Computed values

Th$_{3}$Rh [No. 62] was studied in DFT (r2SCAN), where its theoretical density equals 11.67 g/cc, its formation energy with respect to competing phases equals 35 meV/atom, its cohesive energy (E$_{coh}$) equals 6.29 eV atom⁻¹ and its N(E$_{F}$) equals 1.22 per eV per atom.

Na$_{5}$InO$_{4}$ [No. 59] (ion: Na, by: vacancy, directions: 3) was studied in r2SCAN (on a learned potential's structures, which DFT didn't relax again where its forces were small, with any size correction from that potential's own relaxations), where its E$_{m}$ (Na vacancy, 3D) equals 0.41 eV.

Within VASP (PBEsol), GaSb with Be impurities at 10^19.72 cm⁻³, grown at 700 °C under conditions corresponding to 0.8 on a scale from anion-poor (0) to anion-rich (1) (remark: in holes, at the solubility limit) is found to have a log₁₀(doping limit/cm⁻³) of 20.49.

Within hybrid DFT (HSE06), three-coordinate oxygen vacancy neighboring magnesium in HfO$_{2}$ at a relative chemical potential Δμ(O) of −4.5 eV is found to have a thermal depth of the first trapped electron of 1.30 eV, a correlation energy (U) of 0.684 eV and a BE of 1.83 eV.

ZnS$_{2}$ [No. 19] was studied in DFT (r2SCAN), where its E$_{f}$ equals -0.45 eV atom⁻¹.

Sr$_{2}$BiGaO$_{6}$ [No. 148] was studied in DFT (r2SCAN), where its E$_{f}$ equals -2.19 eV atom⁻¹.

Within DFT (PBEsol), YPtGe$_{2}$ [No. 71] is found to have a volume per atom of 18.9 Å³ per atom.

AcPd2Al3 [Cmcm] was studied in DFT (r2SCAN), where its theoretical density equals 7.33 g/cc, its formation energy with respect to competing phases equals 5 meV/atom, its cohesive energy (E$_{coh}$) equals 4.56 eV atom⁻¹ and its N(E$_{F}$) equals 0.41 per eV per atom.

ordered LiBr$_{0.25}$Cl$_{0.75}$ [No. 215] was studied in DD-RSH-CAM with spin-orbit coupling, where its offset of the lowest direct gap above the band gap calculated with DD-RSH-CAM equals 0.00 eV.

Within DFT (r2SCAN), a (110)-oriented surface of AcBeSi [No. 109] is found to have a vacuum work function of 2.99 eV.

Ca2LuNbO6 [P21/c] was studied in DFT (r2SCAN), where its E$_{f}$ equals -3.40 eV atom⁻¹.

3C-Ag (without spin polarization) was studied in r2SCAN+rVV10, where its theoretical density equals 10.58 g/cc, its cohesive energy (E$_{coh}$) equals 3.17 eV atom⁻¹ and its N(E$_{F}$) equals 0.255 per eV per atom. In experiments on Ag (Fm-3m), the density is 10.5 g/cm³ (pure) and the cohesive energy is 68 kcal/mol (at 0 K).

Within our DFT code (PBEsol), Si: the Si(001) surface with 1 Al and 2 O added, structure 913dd7 is found to have an E − E$_{initial}$ of -0.09 eV.

Within r2SCAN+rVV10, Cs2CuAuS2 [C2/m] is found to have a volume per atom of 31.2 Å³ per atom.

Within PET-MAD, on a structure that it relaxed and DFT didn't, the (010) surface of SmNi4Sn [Cmmm] is found to have a ΔE$_{ads}$ of H* (MLFF energy, MLFF-optimised geometry) of -0.75 eV, a ΔE$_{ads}$ of C* (MLFF energy, MLFF-optimised geometry) of 0.75 eV and a ΔE$_{ads}$ of O* (MLFF energy, MLFF-optimised geometry) of -1.37 eV.

GeRuSe [No. 61] was studied in r2SCAN+rVV10, where its total magnetic moment per atom equals 0.00 μ_B/atom.

Within HSE06+D3, ScInP$_{2}$S$_{6}$ [No. 4] is found to have a theoretical smallest direct band-gap energy E$_{g}$,dir of 1.69 eV and a theoretical density of 3.30 g/cc.

A (100)-oriented surface of Ca$_{2}$AuSi [No. 12] was studied in DFT (r2SCAN), where its surface energy per unit area equals 0.56 J/m².

Within DFT (r2SCAN), a (10-13)-oriented surface of SrBeSi [No. 194] is found to have a surface energy per unit area of 1.11 J/m².

Within DFT (r2SCAN), MnNi$_{6}$Al [No. 225] is found to have an E$_{f}$ of -0.30 eV atom⁻¹.

Na$_{2}$MgAlF$_{7}$ weberite was studied in r2SCAN (on a learned potential's structures, which DFT didn't relax again where its forces were small, with any size correction from that potential's own relaxations), where its E$_{m}$ (Na vacancy, 3D) equals 0.58 eV.

4H-SiC, doped with 10^19.5 cm⁻³ Al, grown at 1600 °C with anion share 0.7 was studied in our DFT code (r2SCAN), where its log10 of the hole concentration in cm⁻³ equals 18.75, its common logarithm of the compensating charge per cubic centimetre equals 14, its log10 of the solid solubility limit in atoms/cm³ equals 20.01 and its dopant supersaturation equals -0.367 eV.

o'-P$_{2}$O$_{5}$ [No. 62] was studied in DFT (r2SCAN), where its total magnetic moment per atom equals 0.00 μ_B/atom.

Within DFT (r2SCAN), β-LiRhO$_{2}$ is found to have a theoretical density of 6.18 g/cc, a formation energy with respect to competing phases of 8 meV/atom and a cohesive energy (E$_{coh}$) of 4.59 eV atom⁻¹.